rhodium (Rh) (space group Fm3̄m), solute Mn on the (111) surface, close-packed B step (triangular riser) of the non-reconstructed (332) vicinal face, 12.3 Å terrace width, Mn line density 1 per 8.0 Å of step, reference state: Mn dopant in a topmost-layer Rh site midway across the terrace; RPBE on rescaled PBEsol geometries (remark: not checked against measurements); site energy for substitution of a step-edge Rh atom -0.14 eV; site energy E_site of an impurity substituting for an outermost-layer Rh atom at the bottom of the step 0.08 eV; site energy of the solute adsorbed at the step, with a bulk reservoir for the extra rhodium atom 0.18 eV; site energy as a terrace adatom (extra Rh atom referenced to the bulk) 0.81 eV